Calculations on C(N) (next to 3 Cr and 3 Ti) in CrTi2ZrN4 [R3m] (sublattice concentration 1/16) with HSE06 yield an electronic DOS in a window of about ±0.4 eV centered on the Fermi energy of 0.228 states/eV per atom, a near-EF spin polarization of -21.18 %, a total spin moment ms of the cell of 8.546 Bohr magnetons and a maximum atom-resolved spin moment of 2.435 Bohr magnetons.
Calculations on Ta2W3S10 [Cm] with r2SCAN yield an electronic DOS in a window of about ±0.4 eV centered on the Fermi energy of 0.302 states/eV per atom.
Calculations on NbPdCu4 [F-43m] with r2SCAN yield an electronic DOS in a window of about ±0.4 eV centered on the Fermi energy of 0.512 states/eV per atom.
Calculations on Va(W)⁰ in V2W2CN3 [Fmm2] (24 atoms per supercell) with vdW-DF yield an electronic DOS in a window of about ±0.4 eV centered on the Fermi energy of 0.324 states/eV per atom, a near-EF spin polarization of 8.97 %, a total spin moment ms of the cell of 1.162 Bohr magnetons and a maximum atom-resolved spin moment of 0.465 Bohr magnetons.
Calculations on Pt(Cu) in Ca2CuO3 [Immm] (doped with 11.1% platinum) with r2SCAN yield an electronic DOS in a window of about ±0.4 eV centered on the Fermi energy of 0.110 states/eV per atom.
Calculations on a neutral B interstitial in Ca2PtAl3 [P63/mmc] (36-atom cell) with HSE06 yield an electronic DOS in a window of about ±0.4 eV centered on the Fermi energy of 0.256 states/eV per atom.
With vdW-DF-cx, we obtain for Ge substituting for In in Pt7In [Fm-3m] (1 in 4) an electronic DOS in a window of about ±0.4 eV centered on the Fermi energy of 1.030 states/eV per atom.
Calculations on Va(B)⁰ in Ga3BAs4 [P3m1] (32 atoms per supercell) with r2SCAN yield an electronic DOS in a window of about ±0.4 eV centered on the Fermi energy of 0.163 states/eV per atom.
Calculations on ordered ZrIn0.5Al0.125Ga0.375 [I4/mmm] with PBEsol yield an electronic DOS in a window of about ±0.4 eV centered on the Fermi energy of 0.614 states/eV per atom and an enthalpy of mixing ΔH_mix from the P4/mmm end members Zr2InAl and Zr2InGa of 1.784 meV per atom.
With TM, we obtain for YPdTl [P31m] an electronic DOS in a window of about ±0.4 eV centered on the Fermi energy of 0.629 states/eV per atom.
With r2SCAN, we obtain for Ru4Cu3Al7 [P4/mmm] an electronic DOS in a window of about ±0.4 eV centered on the Fermi energy of 0.322 states/eV per atom.
With GAM, we obtain for RhCo5Pt2 [I4/mmm] an electronic DOS in a window of about ±0.4 eV centered on the Fermi energy of 1.087 states/eV per atom, a near-EF spin polarization of -69.32 % and a maximum atom-resolved spin moment of 1.983 Bohr magnetons.
With PBEsol, we obtain for Sb(Sn) (site 2 of 4) in ZrMn6AlSn5 [P-6m2] (doped with 20% antimony) (remark: doubtful: the average over energy may be far from the value at the Fermi level itself, and can even change the other way) an electronic DOS in a window of about ±0.4 eV centered on the Fermi energy of 0.579 states/eV per atom and a near-EF spin polarization of 1.29 %.
With PBEsol, we obtain for Sr(In) in rocksalt InSe (sublattice concentration 1/16) an electronic DOS in a window of about ±0.4 eV centered on the Fermi energy of 0.434 states/eV per atom.
Calculations on Hf(Cu)⁰ in ordered Hf0.5Ti0.5NiCuGa [P-4m2] (32 atoms per supercell) with PBEsol yield an electronic DOS in a window of about ±0.4 eV centered on the Fermi energy of 0.445 states/eV per atom.
With LDA, we obtain for Ti2Sn3SSe9 [P1] an electronic DOS in a window of about ±0.4 eV centered on the Fermi energy of 0.401 states/eV per atom.
With optB86b-vdW, we obtain for RuNi [P3m1] an electronic DOS in a window of about ±0.4 eV centered on the Fermi energy of 1.405 states/eV per atom.
With r2SCAN, we obtain for Ba2Au6Tl3In3 [Pm] an electronic DOS in a window of about ±0.4 eV centered on the Fermi energy of 0.355 states/eV per atom, an enthalpy of mixing ΔH_mix from the Pmmn end members BaAu3In3 and BaAu3Tl3 of -0.504 meV per atom, a Poisson's ratio (Voigt–Reuss–Hill average) of 0.334, a polycrystalline longitudinal elastic wave velocity vl of 2.759 km/s, a S-wave velocity of the polycrystalline material of 1.377 km/s and a θD from elastic constants of 156.5 K.
With PBEsol, we obtain for Ba2Mg4In3Ga [C222] an electronic DOS in a window of about ±0.4 eV centered on the Fermi energy of 0.639 states/eV per atom.
With MS2, we obtain for ZrNb3C4 [R-3m] an electronic DOS in a window of about ±0.4 eV centered on the Fermi energy of 0.328 states/eV per atom.
With MS-PBEl, we obtain for RhPd3Au5 [Imm2] an electronic DOS in a window of about ±0.4 eV centered on the Fermi energy of 0.965 states/eV per atom.
Calculations on Ba4CaZn [P4/mmm] with LDA yield an electronic DOS in a window of about ±0.4 eV centered on the Fermi energy of 1.177 states/eV per atom.
With PBEsol, we obtain for a neutral Co-on-Ga antisite in Sc4Co3Ga [P4/mmm] (32-atom cell) an electronic DOS in a window of about ±0.4 eV centered on the Fermi energy of 0.574 states/eV per atom, a near-EF spin polarization of 8.35 %, a total spin moment ms of the cell of 3.058 Bohr magnetons and a maximum atom-resolved spin moment of 0.658 Bohr magnetons.
Calculations on As(Si) in SrNiSi2 [R-3m] (sublattice concentration 1/16) with vdW-DF2 yield an electronic DOS in a window of about ±0.4 eV centered on the Fermi energy of 0.341 states/eV per atom.